Calculated properties

Pb$_{4}$GeS$_{2}$Se$_{3}$ in R-3m, -1% biaxial strain in the (11-20) plane; HISS; computed band gap 0.7 eV
Sr$_{2}$HfNiO$_{6}$ in P4/mmm, -1.5% biaxial strain in the (110) plane; HSE06 hybrid DFT; computed band gap 0.0 eV
C$_{2}$N$_{4}$O$_{4}$S$_{3}$ in C2/c, at 3 GPa; optB88-vdW; computed band gap 1.7 eV
Cd$_{3}$SnO in Pm-3m; HSE06 hybrid DFT; computed band gap 0.0 eV